DFT results

| Formula | Method | Remark | Result |
|---|---|---|---|
| Hf/Ru(0001) (single adatom) | transition-state theory on RPBE with r²SCAN+rVV10's prefactor | the same calculation in r2SCAN+rVV10 missed its lab check on barriers | hop frequency per pathway in the easiest direction at 25 °C 1.3e+06 s⁻¹; hop frequency per pathway in the easiest direction at 100 °C 2.3e+07 s⁻¹; hop frequency per pathway in the easiest direction at 250 °C 5.7e+08 s⁻¹; hop frequency per pathway in the easiest direction at 400 °C 3.5e+09 s⁻¹ |
| isolated Co adatom on Co(0001) with 0.25 ML of Cu substituted into the surface layer | transition-state theory on r²SCAN+rVV10 with RPBE's prefactor | not checked against measurements; the added element's arrangement is assumed | hop frequency per pathway in the easiest direction at 25 °C 29000 s⁻¹; hop frequency per pathway in the easiest direction at 100 °C 1.2e+06 s⁻¹; hop frequency per pathway in the easiest direction at 250 °C 7.8e+07 s⁻¹; hop frequency per pathway in the easiest direction at 400 °C 8e+08 s⁻¹ |
| single Cu adatom on 2 ML pseudomorphic Ni/Cu(100) | transition-state theory on r²SCAN+rVV10 with PBEsol's prefactor | not checked against measurements; the added element's arrangement is assumed | hop frequency per pathway in the easiest direction at 25 °C 100 s⁻¹; hop frequency per pathway in the easiest direction at 100 °C 13000 s⁻¹; hop frequency per pathway in the easiest direction at 250 °C 3.5e+06 s⁻¹; hop frequency per pathway in the easiest direction at 400 °C 7.6e+07 s⁻¹ |
| a single Rh adatom on Rh(111) with Bi in a quarter of its top layer | transition-state theory on r²SCAN+rVV10 with PBEsol's prefactor | not checked against measurements; the slab's magnetism may be an artefact; the added element's arrangement is assumed | hop frequency per pathway in the easiest direction at 25 °C 280 s⁻¹; hop frequency per pathway in the easiest direction at 100 °C 23000 s⁻¹; hop frequency per pathway in the easiest direction at 250 °C 3.4e+06 s⁻¹; hop frequency per pathway in the easiest direction at 400 °C 5.5e+07 s⁻¹ |
| a single Pt adatom on bare α-Al2O3(0001) | transition-state theory on rev-vdW-DF2 with r²SCAN+rVV10's prefactor | the same calculation in r2SCAN+rVV10 missed its lab check on barriers | hop frequency per pathway in the easiest direction at 25 °C 240 s⁻¹; hop frequency per pathway in the easiest direction at 100 °C 25000 s⁻¹; hop frequency per pathway in the easiest direction at 250 °C 4.7e+06 s⁻¹; hop frequency per pathway in the easiest direction at 400 °C 8.8e+07 s⁻¹ |
| W/Ta(110) (single adatom) | transition-state theory on PBEsol with r²SCAN+rVV10's prefactor | the same calculation in r2SCAN+rVV10 missed its lab check on barriers | hop frequency per pathway in the easiest direction at 25 °C 0.12 s⁻¹; hop frequency per pathway in the easiest direction at 100 °C 54 s⁻¹; hop frequency per pathway in the easiest direction at 250 °C 60000 s⁻¹; hop frequency per pathway in the easiest direction at 400 °C 2.9e+06 s⁻¹ |
| lone platinum adatom on monolayer MoS₂ | transition-state theory on PBEsol with r²SCAN+rVV10's prefactor | the same calculation in r2SCAN+rVV10 missed its lab check on barriers | hop frequency per pathway in the easiest direction at 25 °C 6.1 s⁻¹; hop frequency per pathway in the easiest direction at 100 °C 1400 s⁻¹; hop frequency per pathway in the easiest direction at 250 °C 720000 s⁻¹; hop frequency per pathway in the easiest direction at 400 °C 2.3e+07 s⁻¹ |
| isolated Ir adatom on Ir(111) with 0.25 ML of In substituted into the surface layer | transition-state theory on PBEsol with r²SCAN+rVV10's prefactor | not checked against measurements; the added element's arrangement is assumed | hop frequency per pathway in the easiest direction at 25 °C 3.4e-06 s⁻¹; hop frequency per pathway in the easiest direction at 100 °C 0.012 s⁻¹; hop frequency per pathway in the easiest direction at 250 °C 120 s⁻¹; hop frequency per pathway in the easiest direction at 400 °C 21000 s⁻¹ |
| one copper adatom on a 1×1 commensurate niobium overlayer two atomic layers thick on W(110) | transition-state theory on PBEsol with r²SCAN+rVV10's prefactor | not checked against measurements; the added element's arrangement is assumed | hop frequency per pathway in the easiest direction at 25 °C 2.8e+07 s⁻¹; hop frequency per pathway in the easiest direction at 100 °C 2.4e+08 s⁻¹; hop frequency per pathway in the easiest direction at 250 °C 2.7e+09 s⁻¹; hop frequency per pathway in the easiest direction at 400 °C 1.1e+10 s⁻¹ |
| single Ru adatom on the Mo_0.75Pd_0.25 top layer of Mo(110) | transition-state theory on PBEsol with r²SCAN+rVV10's prefactor | not checked against measurements; the added element's arrangement is assumed | hop frequency per pathway in the easiest direction at 25 °C 1.9e-09 s⁻¹; hop frequency per pathway in the easiest direction at 100 °C 3.2e-05 s⁻¹; hop frequency per pathway in the easiest direction at 250 °C 2.1 s⁻¹; hop frequency per pathway in the easiest direction at 400 °C 960 s⁻¹ |
| a single Au adatom on Pt(111) | transition-state theory on RPBE with r²SCAN+rVV10's prefactor | the same calculation in r2SCAN+rVV10 missed its lab check on barriers; only a scale, as the barrier is under 3 kT | hop frequency per pathway in the easiest direction at 400 °C 7.8e+10 s⁻¹ |
| a single Ir adatom on bare GaN(10-10) | transition-state theory on r²SCAN+rVV10 | this method missed its lab check on barriers; assumes that the spin changes freely along the path | hop frequency per pathway in the easiest direction at 25 °C 0.0069 s⁻¹; hop frequency per pathway in the easiest direction at 100 °C 6.5 s⁻¹; hop frequency per pathway in the easiest direction at 250 °C 16000 s⁻¹; hop frequency per pathway in the easiest direction at 400 °C 1.2e+06 s⁻¹ |
| Rh adatom on bare TiN(100) | transition-state theory on RPBE with r²SCAN+rVV10's prefactor | the same calculation in r2SCAN+rVV10 missed its lab check on barriers; the program warned about an electronic state | hop frequency per pathway in the easiest direction at 25 °C 18000 s⁻¹; hop frequency per pathway in the easiest direction at 100 °C 590000 s⁻¹; hop frequency per pathway in the easiest direction at 250 °C 3.2e+07 s⁻¹; hop frequency per pathway in the easiest direction at 400 °C 2.9e+08 s⁻¹ |
| a single Au adatom on Au(100) | transition-state theory on RPBE with r²SCAN+rVV10's prefactor | the same calculation in r2SCAN+rVV10 missed its lab check on barriers | hop frequency per pathway in the easiest direction at 25 °C 3100 s⁻¹; hop frequency per pathway in the easiest direction at 100 °C 190000 s⁻¹; hop frequency per pathway in the easiest direction at 250 °C 2e+07 s⁻¹; hop frequency per pathway in the easiest direction at 400 °C 2.7e+08 s⁻¹ |
| Rh/NiSi(010) (single adatom, clean surface, Pnma setting with b shortest) | transition-state theory on r²SCAN+rVV10 | this method missed its lab check on barriers; probably depends on the cell's size; the thin slab distorts; the surface is metastable, as it has a lower form | hop frequency per pathway in the easiest direction at 25 °C 7.4e-11 s⁻¹; hop frequency per pathway in the easiest direction at 100 °C 2.8e-06 s⁻¹; hop frequency per pathway in the easiest direction at 250 °C 0.47 s⁻¹; hop frequency per pathway in the easiest direction at 400 °C 370 s⁻¹ |
| Al adatom on bare RuAl(110) | transition-state theory on r²SCAN+rVV10 with rev-vdW-DF2's prefactor | this method missed its lab check on barriers; the program warned about an electronic state; the slab's magnetism may be an artefact | hop frequency per pathway in the easiest direction at 25 °C 0.066 s⁻¹; hop frequency per pathway in the easiest direction at 100 °C 50 s⁻¹; hop frequency per pathway in the easiest direction at 250 °C 99000 s⁻¹; hop frequency per pathway in the easiest direction at 400 °C 6.6e+06 s⁻¹ |